{"formula": "elementary step Al(CH3)2* + * → Al(CH3)* + CH3* on Al-terminated Al3Ti(110)", "xc": "harmonic transition-state theory on RPBE//rev-vdW-DF2", "remark": "no saddle, as the path falls straight to the products", "log10(kf/s⁻¹) at 200 °C": 11.8, "log10(kf/s⁻¹) at 300 °C": 11.9, "log10(kf/s⁻¹) at 400 °C": 12.0, "log10 of the reverse reaction rate per site in s⁻¹ at unit coverages and 300 °C": 10.5}
{"formula": "MoO2Cl2* → MoO2Cl* + Cl* on Mo(110) already carrying 10.7 × 10¹⁴ O adatoms/cm²", "case": "1.12 nm² surface supercell", "xc": "harmonic transition-state theory on r2SCAN+rVV10//rev-vdW-DF2", "remark": "the same calculation in rev-vdW-DF2 missed its lab check on clean surfaces' barriers; the layer rearranges into a higher form than its reference, and a lower one may exist; an adsorbed state may be short-lived; it may split as it lands; the layer has a lower arrangement that the search missed; the barrier may be far too high, as the path may not begin at the reactant's lowest pose; no saddle was found on the path; may be too fast, as any rise to the separated fragments isn't counted", "log10(kf/s⁻¹) at 200 °C": 1.3, "log10(kf/s⁻¹) at 300 °C": 3.4, "log10(kf/s⁻¹) at 400 °C": 4.8}
{"formula": "reaction (Cp)* → CHCHCHCHCH* on Si-terminated hexagonal MoSi2(10-11)", "xc": "harmonic transition-state theory on optB88-vdW//rev-vdW-DF2", "remark": "the same calculation in rev-vdW-DF2 missed its lab check on barriers", "log10(kf/s⁻¹) at 200 °C": 1.2, "log10(kf/s⁻¹) at 300 °C": 3.1, "log10(kf/s⁻¹) at 400 °C": 4.4, "log10(k_rev/s⁻¹) at 300 °C": -1.4}
{"formula": "surface reaction SiN(CH3)2* → N(CH3)2* + Si* on the Si-terminated CoSi2(111) surface", "xc": "harmonic transition-state theory on optB88-vdW//rev-vdW-DF2", "remark": "the same calculation in rev-vdW-DF2 missed its lab check on barriers; the saddle has no imaginary mode on a rigid slab", "log10(kf/s⁻¹) at 200 °C": 8.6, "log10(kf/s⁻¹) at 300 °C": 9.3, "log10(kf/s⁻¹) at 400 °C": 9.8, "log10 of the reverse reaction rate per site in s⁻¹ at unit coverages and 300 °C": 10.8}
{"formula": "reaction Ru(acac)2(CO)2* → Ru(CH3C(O)CHC(CH2)O)(acac)(CO)2* + H* on Ru(0001) precovered with 5.0 H per nm²", "case": "1.59 nm² cell, acac: acetylacetonate", "xc": "harmonic transition-state theory on optB88-vdW//rev-vdW-DF2", "remark": "the same calculation in rev-vdW-DF2 missed its lab check on clean surfaces' barriers; the search may have missed a lower arrangement of the layer; may be too fast, as any rise to the separated fragments isn't counted", "log10(kf/s⁻¹) at 200 °C": 12.7, "log10(kf/s⁻¹) at 300 °C": 12.7, "log10(kf/s⁻¹) at 400 °C": 12.7}
{"formula": "the reaction Al(C2H5)2(acac)* → Al(C2H5)(acac)* + C2H5* on Al-terminated θ-CuAl2(001)", "case": "acac: acetylacetonate", "xc": "harmonic transition-state theory on RPBE//rev-vdW-DF2", "log10(kf/s⁻¹) at 200 °C": 4.6, "log10(kf/s⁻¹) at 300 °C": 6.0, "log10(kf/s⁻¹) at 400 °C": 7.1, "log10 of the reverse reaction rate per site in s⁻¹ at unit coverages and 300 °C": 1.9, "log10 of the fraction of gas-phase collisions with the surface that lead to reaction at 300 °C": -13.0}
{"formula": "HCHO* dissociation to CH2* + O* at the (211) surface of iridium", "xc": "harmonic transition-state theory on rev-vdW-DF2", "remark": "this method missed its lab check on barriers", "log10(kf/s⁻¹) at 200 °C": 3.4, "log10(kf/s⁻¹) at 300 °C": 5.1, "log10(kf/s⁻¹) at 400 °C": 6.4, "log10 of the reverse reaction rate per site in s⁻¹ at unit coverages and 300 °C": -1.2, "log10 of the fraction of gas-phase collisions with the surface that lead to reaction at 300 °C": 0.0}
{"formula": "reaction Ti(CH3)2Cp2* + H* → Ti(CH3)2(Cp)* + CpH* on Si-terminated C54-TiSi2(111)", "xc": "harmonic transition-state theory on rev-vdW-DF2", "remark": "this method missed its lab check on barriers; only an estimate, as no saddle converged", "log10 of the site-normalized forward rate constant in s⁻¹ at unit coverages, 200 °C": -7.4, "log10 of the site-normalized forward rate constant in s⁻¹ at unit coverages, 300 °C": -3.8, "log10 of the site-normalized forward rate constant in s⁻¹ at unit coverages, 400 °C": -1.2, "log10 of the reverse reaction rate per site in s⁻¹ at unit coverages and 300 °C": -1.7}
{"formula": "the reaction CH3N(CH)CCH2* → CH3N(CH)CCH* + H* on Al/Co-terminated CoAl(110)", "xc": "harmonic transition-state theory on RPBE//rev-vdW-DF2", "log10(kf/s⁻¹) at 200 °C": 9.9, "log10(kf/s⁻¹) at 300 °C": 10.5, "log10(kf/s⁻¹) at 400 °C": 10.9, "log10 of the reverse reaction rate per site in s⁻¹ at unit coverages and 300 °C": 4.2}
{"formula": "reaction Al(CH3)* → Al* + CH3* on Al/Sc-terminated Al3Sc(111) precovered with 13.8 Al per nm²", "case": "1.16 nm² surface supercell", "xc": "harmonic transition-state theory on optB88-vdW//rev-vdW-DF2", "remark": "the same calculation in rev-vdW-DF2 missed its lab check on clean surfaces' barriers", "log10(kf/s⁻¹) at 200 °C": 2.9, "log10(kf/s⁻¹) at 300 °C": 4.5, "log10(kf/s⁻¹) at 400 °C": 5.6, "log10 of the reverse reaction rate per site in s⁻¹ at unit coverages and 300 °C": 8.2}
{"formula": "surface step CHCHC(ads) → CHC(ads) + CH(ads) on CsCl-structured RuSi(110) with mixed Ru/Si termination", "xc": "harmonic transition-state theory on optB88-vdW//rev-vdW-DF2", "remark": "the same calculation in rev-vdW-DF2 missed its lab check on barriers", "log10(kf/s⁻¹) at 200 °C": -2.8, "log10(kf/s⁻¹) at 300 °C": 0.1, "log10(kf/s⁻¹) at 400 °C": 2.1, "log10 of the reverse reaction rate per site in s⁻¹ at unit coverages and 300 °C": 7.8}
{"formula": "surface reaction NH3* + I* ⟶ NH2* + HI* on the Al/Ir-terminated IrAl(110) slab", "xc": "harmonic transition-state theory on optB88-vdW//rev-vdW-DF2", "remark": "the same calculation in rev-vdW-DF2 missed its lab check on barriers", "log10 of the site-normalized forward rate constant in s⁻¹ at unit coverages, 200 °C": -4.0, "log10 of the site-normalized forward rate constant in s⁻¹ at unit coverages, 300 °C": -1.3, "log10 of the site-normalized forward rate constant in s⁻¹ at unit coverages, 400 °C": 0.7, "log10 of the reverse reaction rate per site in s⁻¹ at unit coverages and 300 °C": 11.3}
{"formula": "reaction Mo(CH3NCH2)(N(CH3)2)* → Mo(N(CH3)2)* + CH3NCH2* on Mo/N-terminated β-Mo2N(001)", "xc": "harmonic transition-state theory on optB88-vdW//rev-vdW-DF2", "remark": "the same calculation in rev-vdW-DF2 missed its lab check on barriers; the saddle has no imaginary mode on a rigid slab", "log10(kf/s⁻¹) at 200 °C": -0.3, "log10(kf/s⁻¹) at 300 °C": 2.1, "log10(kf/s⁻¹) at 400 °C": 3.8, "log10 of the reverse reaction rate per site in s⁻¹ at unit coverages and 300 °C": 7.0}
{"formula": "the reaction MoF5* + SiH3* → MoF4* + SiH3F* on Si-terminated Mo3Si(110)", "xc": "harmonic transition-state theory on optB88-vdW//rev-vdW-DF2", "remark": "the same calculation in rev-vdW-DF2 missed its lab check on barriers", "log10 of the site-normalized forward rate constant in s⁻¹ at unit coverages, 200 °C": 7.3, "log10 of the site-normalized forward rate constant in s⁻¹ at unit coverages, 300 °C": 8.3, "log10 of the site-normalized forward rate constant in s⁻¹ at unit coverages, 400 °C": 8.9}
{"formula": "dissociation of adsorbed Ta(CO)4 to adsorbed Ta(CO)3 and CO on N-terminated ε-TaN(10-11)", "xc": "harmonic transition-state theory on optB88-vdW//rev-vdW-DF2", "remark": "the same calculation in rev-vdW-DF2 missed its lab check on barriers", "log10(kf/s⁻¹) at 200 °C": 8.6, "log10(kf/s⁻¹) at 300 °C": 9.2, "log10(kf/s⁻¹) at 400 °C": 9.7, "log10 of the reverse reaction rate per site in s⁻¹ at unit coverages and 300 °C": 5.8}
{"formula": "the reaction Rh(hfac)(CO)2* + O* → Rh(hfac)(CO)* + CO2* on Rh(111)", "case": "hfac: hexafluoroacetylacetonate", "xc": "harmonic transition-state theory on r2SCAN+rVV10//rev-vdW-DF2", "remark": "the same calculation in rev-vdW-DF2 missed its lab check on barriers; the saddle is only one stage's, and another may be higher; DFT didn't follow the whole path; the slab's lower magnetic state isn't used", "log10 of the site-normalized forward rate constant in s⁻¹ at unit coverages, 200 °C": -2.6, "log10 of the site-normalized forward rate constant in s⁻¹ at unit coverages, 300 °C": 0.1, "log10 of the site-normalized forward rate constant in s⁻¹ at unit coverages, 400 °C": 2.0, "log10 of the reverse reaction rate per site in s⁻¹ at unit coverages and 300 °C": 9.4}
{"formula": "the reaction CH3N(C)CHCN(CH)CH3* → CH3N(C)CHCN(C)CH3* + H* on Co(0001)", "xc": "harmonic transition-state theory on r2SCAN+rVV10//rev-vdW-DF2", "remark": "the same calculation in rev-vdW-DF2 missed its lab check on barriers", "log10(kf/s⁻¹) at 200 °C": 9.0, "log10(kf/s⁻¹) at 300 °C": 9.8, "log10(kf/s⁻¹) at 400 °C": 10.3, "log10 of the reverse reaction rate per site in s⁻¹ at unit coverages and 300 °C": 7.3}
{"formula": "decomposition CH3CH(O)CH2NCH* → CH3CH(O)CH2NC* + H* over Ni-terminated δ-Ni2Si(100), indexed with b < a < c", "xc": "harmonic transition-state theory on optB88-vdW//rev-vdW-DF2", "remark": "the same calculation in rev-vdW-DF2 missed its lab check on barriers", "log10(kf/s⁻¹) at 200 °C": 3.5, "log10(kf/s⁻¹) at 300 °C": 5.3, "log10(kf/s⁻¹) at 400 °C": 6.6, "log10 of the reverse reaction rate per site in s⁻¹ at unit coverages and 300 °C": 6.6}
{"formula": "SiCl3N(C(CH3)(NCH3))(CH3)* → Me-amd* + SiCl3* on Si-terminated RhSi(011) (MnP-type, b < a < c)", "case": "Me-amd: N,N'-dimethylacetamidinate", "xc": "harmonic transition-state theory on r2SCAN+rVV10//rev-vdW-DF2", "remark": "the same calculation in rev-vdW-DF2 missed its lab check on barriers; a lower, chelated state may have been missed; a lower path, on which other bonds change too, may exist; only an estimate, as no saddle converged", "log10(kf/s⁻¹) at 200 °C": -2.1, "log10(kf/s⁻¹) at 300 °C": 0.8, "log10(kf/s⁻¹) at 400 °C": 2.8}
{"formula": "elementary step *SiCl4 → *SiCl3 + *Cl on the Ni/Si-terminated (010) facet of NiSi in the cell setting with b < a < c", "xc": "harmonic transition-state theory on r2SCAN+rVV10//rev-vdW-DF2", "remark": "the same calculation in rev-vdW-DF2 missed its lab check on barriers", "log10(kf/s⁻¹) at 200 °C": 6.9, "log10(kf/s⁻¹) at 300 °C": 7.9, "log10(kf/s⁻¹) at 400 °C": 8.5, "log10 of the reverse reaction rate per site in s⁻¹ at unit coverages and 300 °C": -4.9, "log10 of the fraction of gas-phase collisions with the surface that lead to reaction at 300 °C": -4.2}
{"formula": "reaction ZrBr4* → ZrBr3* + Br* on Si-terminated ZrSi2(021) (axes c < a < b)", "xc": "harmonic transition-state theory on rev-vdW-DF2", "remark": "this method missed its lab check on barriers", "log10(kf/s⁻¹) at 200 °C": 9.3, "log10(kf/s⁻¹) at 300 °C": 9.9, "log10(kf/s⁻¹) at 400 °C": 10.3, "log10 of the reverse reaction rate per site in s⁻¹ at unit coverages and 300 °C": 2.1, "log10 of the fraction of gas-phase collisions with the surface that lead to reaction at 300 °C": 0.0}
{"formula": "decomposition of surface-bound SiH to H* and Si* on Si-terminated TaSi2 (10-12)", "xc": "harmonic transition-state theory on r2SCAN+rVV10//rev-vdW-DF2", "remark": "the same calculation in rev-vdW-DF2 missed its lab check on barriers", "log10(kf/s⁻¹) at 200 °C": 7.1, "log10(kf/s⁻¹) at 300 °C": 8.1, "log10(kf/s⁻¹) at 400 °C": 8.9, "log10 of the reverse reaction rate per site in s⁻¹ at unit coverages and 300 °C": 8.3}
{"formula": "elementary step *ZnCl → *Zn + *Cl on W(110)", "xc": "harmonic transition-state theory on rev-vdW-DF2", "remark": "this method missed its lab check on barriers; the saddle is mainly another motion than the bond's breaking", "log10(kf/s⁻¹) at 200 °C": 12.0, "log10(kf/s⁻¹) at 300 °C": 12.0, "log10(kf/s⁻¹) at 400 °C": 12.1, "log10 of the reverse reaction rate per site in s⁻¹ at unit coverages and 300 °C": 7.9}
{"formula": "CH2C(C)N* → CH2CC* + N* on the Al-terminated Al3Ta(110) surface", "xc": "harmonic transition-state theory on r2SCAN+rVV10//rev-vdW-DF2", "remark": "the same calculation in rev-vdW-DF2 missed its lab check on barriers", "log10(kf/s⁻¹) at 200 °C": -0.8, "log10(kf/s⁻¹) at 300 °C": 1.8, "log10(kf/s⁻¹) at 400 °C": 3.6, "log10 of the reverse reaction rate per site in s⁻¹ at unit coverages and 300 °C": 4.7}